With PET-OMat-S+D3(BJ) (machine-learned potential), we obtain for In2Ga4AlAs7 (space group Imm2) (remark: without LO-TO splitting) a highest-frequency Γ mode without LO–TO splitting of 368 cm⁻¹.